Simulation summary

optB88-vdW on rev-vdW-DF2 geometries gives an ordered monolayer of the carboxylic acid C8H8O2 (R-COOH → RCOO* + ½ H2, R = benzyl) on Au(111) (clean surface) (4.58 molecules per nm², 2 per cell) (remark: this kind of calculation missed its lab check; such changes were mostly too negative; noisy by about 0.05 eV; without the herringbone reconstruction) a Φ$_{coated}$ − Φ$_{uncoated}$ of -0.55 eV.